| formula | space group | case | functional | remark | result |
|---|---|---|---|---|---|
| the aqueous oxidation of the Si-Si bond of Si(SiH3)2(OH)-SiH3 (a cluster model of silicon) by H2O2 | - | 4 further explicit waters, etchant at 1 mol/L, multistep oxidation | ωB97M-V/SMD//B3LYP-D4 | this method missed its lab check | gas-phase electronic component of the free-energy barrier at 25 °C 36.8 kJ mol⁻¹; continuum solvation term of the activation Gibbs energy ΔG‡ at 25 °C -4.0 kJ mol⁻¹; zero-point vibrational energy (ZPVE) contribution to the Gibbs energy of activation at 25 °C 1.8 kJ mol⁻¹; ΔH_therm contribution to ΔG‡(25 °C) -2.9 kJ mol⁻¹; entropic barrier −TΔS‡ at 25 °C 60.3 kJ mol⁻¹ |
| amorphous In-Zn mixed oxide with a molar In-to-Zn ratio of 2:1 | - | Zn atom (bonded to 4 O; 2.86 Å from the defect) at an O vacancy (charge +2; the missing O was bonded to 3 In; nearest metals In at 2.3 Å, In at 2.7 Å, In at 2.8 Å, Zn at 2.9 Å and Zn at 3.0 Å) | HSE06 on r²SCAN geometries | such values missed their lab check; a learned potential made the glass; includes a lasting rearrangement of the glass | ⁶⁷Zn NMR quadrupolar coupling parameter C_Q -21.3 MHz |
| TaF₄ adsorbed on the Si-terminated TaSi₂(10-12) surface precovered with 15.7 Si atoms/nm² | - | cell cross-section 1.53 nm^2 | rev-vdW-DF2 | the surface itself rearranges; the layer rearranges into a lower form than its reference; the layer is metastable | minimum adsorbate–surface Ta–Si distance 2.77 angstrom; longest Ta-F bond length in the adsorbate 1.90 angstrom |
| amorphous In-Ga mixed oxide with a molar In-to-Ga ratio of 1:5 | - | O atom (neighbours Ga at 1.88 Å (which has 3 O), Ga at 1.92 Å (5 O), Ga at 1.93 Å (5 O); 2.91 Å from the defect) at an O vacancy with one H 2.8 Å away (charge -1; as H on metal; the missing O was bonded to 3 Ga; the metals nearest to the vacant site are Ga at 1.5 Å, Ga at 1.7 Å, Ga at 2.2 Å, Ga at 3.2 Å and Ga at 3.3 Å) | DFT (r2SCAN) | such values missed their lab check; a learned potential made the glass; metals trap two of the electrons, and in HSE06 such forms are almost never as stable as charge +1 | C_Q(¹⁷O) 5.24 MHz; EFG asymmetry parameter η 0.10 |
| diamond cubic Si | - | Zn substitutional paired with the O interstitial, net spin moment: 0 μB for charge 0, 1 μB for charge -1, metastable defect configuration for charge 0 | hybrid DFT (HSE06) | such values missed their lab check | 0 K emission peak width (FWHM) for capture of a VBM hole by the -1 charge state 0.13 eV |
| NiSi | Pnma | Be substituting for Ni, Δμi ≤ 0 and vacancy E_f ≥ 0 as the only bounds on the rich limits, no limits from other compounds | PBEsol on r²SCAN geometries | not checked against measurements | dissolution energy of Be from bulk Be (Ni-rich) 1.95 eV; dissolution energy of Be from bulk Be (Si-rich) 0.77 eV |
| transition state in the aqueous cleavage of the Ge-H bond of GeH2(SiH3)-H (a cluster model of SiGe) by acid hydrolysis with H3O⁺ | - | 3 further explicit waters, etchant at 1 mol/L, direct path with no adduct; at this point: Ge-O forms, Ge-H breaks and 2 H transfers | B3LYP-D4/C-PCM | - | r(Ge–H_leaving) 1.796 angstrom; imaginary frequency (absolute value) 725 cm-1; internuclear distance of the nascent Ge–O bond 2.304 angstrom; angle between the forming bond and the leaving-group bond 175 ° |
| Mo | Im-3m | solute Pd on the (110) surface, unreconstructed vicinal (5 4 -1) surface, steps along [1-11], terrace width 11.5 Å, one Pd atom per 8.1 Å of step length | r²SCAN+rVV10 on rescaled PBEsol geometries | this method missed its lab check | step-edge binding energy Eb (most favourable terrace site to most favourable step site, positive for attraction to the step) 0.34 eV; change in step formation energy per unit length when Pd moves from a terrace site to a step site -42 meV/Å; base-10 logarithm of the occupation of the most favourable step site relative to the most favourable terrace site (dilute Boltzmann approximation, 25 °C) 5.8; base-10 logarithm of the occupation of the most favourable step site relative to the most favourable terrace site (dilute Boltzmann approximation, 200 °C) 3.7; base-10 logarithm of the occupation of the most favourable step site relative to the most favourable terrace site (dilute Boltzmann approximation, 400 °C) 2.6 |
| amorphous InGaZnO4 (cooled at 3 K/ps) | - | hydroxyl's O at interstitial H (charge +1) | LAK ΔSCF on r²SCAN geometries | a learned potential made the glass; without the cell's charged background, about 0.2 eV higher per unit of positive charge; some sites include a lasting rearrangement of the glass | ΔEB(O 1s) relative to the O average in the defect-free film (mean of 33 sites) 1.39 eV; ΔBE(O 1s) relative to the O mean in the defect-free film (min of 33 sites) 0.85 eV; O 1s core-level binding energy shift relative to the O average in the defect-free film (maximum over 33 sites) 1.93 eV; mean O 1s binding energy of the 3 sites bound to 2 In minus that of all O atoms in the defect-free film 1.26 eV; O 1s core-level shift (CLS) from the mean O 1s binding energy of the defect-free film, averaged over the 5 sites with 2 In and 1 Zn nearest neighbours 1.67 eV; O 1s core-level shift (CLS) from the mean O 1s binding energy of the defect-free film, averaged over the 4 sites with 1 In and 1 Ga nearest neighbours 1.20 eV |
| O-doped layered hexagonal AlN, held flat, with O on 6.25% of anion sites and 2.08% of cation sites vacant for compensation | - | clamped to the wurtzite phase's (0001) plane at +3% biaxial strain, Al47N45O3 cell | r²SCAN+rVV10 | - | V/N_cation 18.75 Å³; c/a ratio 1.325; mean of the two in-plane normal stresses (positive in tension) -14.3 GPa |
| rutile MgF2 | P42/mnm | Mn on Mg's site | DD-RSH-CAM | less sure for a partly filled d or f shell; a charge may not be stable; the host's gap may be too wide; this method missed its lab check | trap level Et − Ev (2+/+) 3.26 eV; trap depth Ec − Et (2+/+) 10.95 eV |
| a-In–Ga–Zn–O with cation ratio In:Ga:Zn = 3:2:1 | - | In atom (bonded to 6 O at 2.13 to 2.32 Å), sample 8, generated by quenching, no defect introduced | HSE06 on r²SCAN geometries | such values missed their lab check, which had only other elements; a learned potential made the glass | ¹¹⁵In quadrupole coupling C_Q (eQV_zz/h) 200 MHz |